{"compound": "Ag₂AuGaF₆", "space_group": "#12", "method": "DFT (PBEsol)", "shear modulus (Hill average) [GPa]": 18.91, "Young's modulus (Hill average) [GPa]": 50.96, "Poisson's ratio (Hill average)": 0.348, "longitudinal speed of sound in a polycrystal [km/s]": 3.379, "transverse speed of sound in a polycrystal [km/s]": 1.632, "elastic Debye temperature [K]": 226.9}
{"compound": "CaSiSe3", "space_group": "Pm-3m", "method": "MACE-MPA-0 (machine-learned potential)", "shear modulus (Hill average) [GPa]": 11.59, "Young's modulus (Hill average) [GPa]": 32.09, "elastic constant C11 [GPa]": 83.16, "elastic constant C12 [GPa]": 28.12, "elastic constant C44 [GPa]": 5.91, "Poisson's ratio (Hill average)": 0.385}
{"compound": "YBO2Se", "space_group": "Cmc21", "method": "SG4", "shear modulus (Hill average) [GPa]": 18.47, "Young's modulus (Hill average) [GPa]": 49.88, "Poisson's ratio (Hill average)": 0.350, "longitudinal speed of sound in a polycrystal [km/s]": 4.679, "transverse speed of sound in a polycrystal [km/s]": 2.246}
{"compound": "Ni₅Ag₄", "space_group": "#139", "method": "PET-OMat-S (machine-learned potential)", "shear modulus (Hill average) [GPa]": 45.43, "Young's modulus (Hill average) [GPa]": 122.0, "elastic constant C11 [GPa]": 210.4, "elastic constant C12 [GPa]": 70.60, "elastic constant C13 [GPa]": 108.6, "elastic constant C33 [GPa]": 171.7}